Compound & Symmetry & System & Functional & Remark & Result \\
\hline
α-Al2O3 & No. 167 & Cl_{O}-v_{Al} pair, charge -1, spin 1/2, about C1 symmetry, nucleus: Al with 6 O at 1.82 to 1.99 Å, 1.93 Å from the atom with the most spin & PBEsol on HSE06 geometries & the sign means little, as η is near 1 & quadrupole coupling eQVzz/h of ²⁷Al 3.18 MHz \\
AlN & - & C_{N}, charge +1, spin 1, about C1 symmetry, nucleus: Al with 3 N at 1.84 to 1.87 Å and 1 C at 2.06 Å, 2.06 Å from the atom with the most spin & DD-PBE0 on HSE06 geometries & - & quadrupole coupling eQVzz/h of ²⁷Al 11.7 MHz; net spin on the atom (in its Voronoi cell) 0.060 electrons \\